Simulation summary

Q: What does SCAN+rVV10 give for FePt6Ni [P4/mmm] ((001)-plane biaxial strain: -1%)?
A: The magnetic moment per atom is 0.71 μB per atom.

Q: What does DFT-LDA give for NbRuCo4 [F-43m]?
A: The magnetic moment per atom is 0.51 μB per atom.

Q: What does GGA-PBEsol give for Fe3PtNi2 [Cmmm]?
A: The magnetic moment per atom is 1.60 μB per atom.

Q: What does GGA-PBEsol give for CsMnF6 [R-3m]?
A: The magnetic moment per atom is 0.25 μB per atom.

Q: What does GGA-PBEsol give for Co2Pt [Cm]?
A: The magnetic moment per atom is 1.29 μB per atom.

Q: What does GGA-PBEsol give for ScCu2O4 [I4_1/a]?
A: The magnetic moment per atom is 0.12 μB per atom.

Task: estimate the vdW-DF-cx result for CuSnGeO5 [C2/c] (cell parameters taken from CdSnGeO5).
Answer: magnetic moment per atom 0.12 μB per atom

When VFe (CuZn type, Pm-3m) is measured, the saturation moment per atom is 0.49 μB (0 K, ordered state).
Task: estimate the r²SCAN+SOC result for VFe [P4/mmm] (remark: doubtful).
Answer: magnetic moment per atom 0.41 μB per atom

Q: What does r2SCAN meta-GGA give for MnCo2Al2Ga2 [P4mm] (remark: doubtful)?
A: The magnetic moment per atom is 0.34 μB per atom.

Task: estimate the GGA-PBEsol result for FePtF6 [P-31c] (moments aligned ferromagnetically).
Answer: magnetic moment per atom 0.50 μB per atom

Task: estimate the optB86b-vdW+SOC result for MnBPb [P21/m] (spins parallel).
Answer: magnetic moment per atom 0.72 μB per atom

Q: What does GGA-PBEsol give for MnCu3Zn4 [P4/mmm] (-1.5% biaxial strain in the (100) plane)?
A: The magnetic moment per atom is 0.33 μB per atom.